Computed values

amorphous HfO$_{2}$ with 6.7 OH/nm², reaction Hf(NMe2)4 → HfC8H24N4(H)* (in which the surface's O-H bond parts, with what it took from the surface in brackets; Hf(NMe2)4 = tetrakis(dimethylamido)hafnium) at a full inhibitor layer of HCOOH (bound by HCOOH + OH* → CHO2* + H2O; 6.7 per nm²), less one molecule per cell,, supercell area of 1.19 nm² by ωB97M-V//r²SCAN+rVV10 (remark: not checked against measurements; an unconfirmed saddle; one patch of a glass that a learned potential made) -> transition-state energy relative to the separated reactants -0.29 eV, barrier height measured from the adsorbed state 1.08 eV
clean tungsten (110) surface, reaction [C6H6N]* + TaCl5 → Cl* + [C6H6N]TaCl4* at a full inhibitor layer of aniline (bound by aniline → C6H6N* + ½ H2; 2.7 per nm²), 1.48 nm² surface unit cell, gas-phase pressure of 10 Pa by transition-state theory on rev-vdW-DF2//r²SCAN+rVV10 (remark: not checked against measurements; an unconfirmed saddle; the product can fall back, so it assumes a further step that takes 1 s; with estimated vibrations) -> log10(r$_{net}$ / s⁻¹) per site at 250 °C, competing reactions neglected -4.4, log10(r$_{net}$ / s⁻¹) per site at 400 °C, competing reactions neglected -6.6, log10(r$_{net}$ / s⁻¹) per site at 550 °C, competing reactions neglected -7.9
clean molybdenum (110) surface, reaction Mo(cht)(CO)3 → Mo(cht)(CO)2* + CO* (Mo(cht)(CO)3 = tricarbonyl(cycloheptatriene)molybdenum) at a full inhibitor layer of aniline (bound by aniline → C6H6N* + ½ H2; 2.6 per nm²), supercell area of 1.54 nm² by rev-vdW-DF2//r²SCAN+rVV10 (remark: not checked against measurements) -> reaction energy with the products still adsorbed, referenced to the separated reactants -0.16 eV
(OH + H)/Si(100)-(2×1) (1 OH and 1 H per dimer, all OH on the same side of the row), reaction O-H* + MoOCl4 → O-MoOCl3* + HCl, supercell area of 1.18 nm² by rev-vdW-DF2//r²SCAN+rVV10 (remark: not checked against measurements; other bonds change too) -> reaction energy with the products still adsorbed, referenced to the separated reactants -1.89 eV, reaction energy including product desorption, relative to the separated reactants -1.61 eV, E$_{des}$ of the gaseous product 0.28 eV
hydroxylated wurtzite ZnO(0001), with 5.6 bridging OH per nm², reaction [C6H6N]* + MoO2Cl2 → Cl* + [C6H6N]MoO2Cl at a full inhibitor layer of aniline (bound by aniline + OH* → C6H6N* + H2O; 4.9 per nm²), less one molecule per cell,, 1.44 nm² cell by HSE06-D3(BJ)//r²SCAN+rVV10 (remark: not checked against measurements; an unconfirmed saddle; the polar slab has an unscreened field) -> transition-state energy relative to the separated reactants -0.75 eV, barrier height measured from the adsorbed state 0.07 eV
(2×1)-reconstructed Si$_{0.5}$Ge$_{0.5}$(100) with each dimer atom capped by one H, reaction Ge-H* + SiCl4 → Ge-Cl* + SiHCl3, supercell area of 1.22 nm² by HSE06-D3(BJ)//r²SCAN+rVV10 (remark: r2SCAN+rVV10 missed its lab check on barriers; one random arrangement of the alloy) -> barrier height measured from the adsorbed state 1.48 eV, transition-state energy relative to the separated reactants 0.99 eV
amorphous Al$_{2}$O$_{3}$ with 7.2 OH/nm², reaction SiMe2Cl2 → SiMe2Cl* + Cl* (with one of the surface's OH pulled off it and onto the Si in the product's settled form, so that the unit has no bond to the surface; SiMe2Cl2 = dichlorodimethylsilane), supercell area of 1.11 nm² by r²SCAN+rVV10 (remark: this method missed its lab check on barriers; a lower path may exist; one patch of a glass that a learned potential made; the slab has a lower form) -> barrier height measured from the adsorbed state 1.22 eV, transition-state energy relative to the separated reactants 0.28 eV
β-Si3N4(0001) with 6.0 OH and 6.0 NH per nm², carrying the product of Mo(cht)(CO)3 → Mo(cht)(CO)2* + CO, H2 adsorbed, 1.50 nm² cell by optB88-vdW//r²SCAN+rVV10 (remark: not checked against measurements; the precursor's own reaction is doubtful; the slab has a lower form) -> energy change on adsorption of the intact molecule (negative if bound) -0.10 eV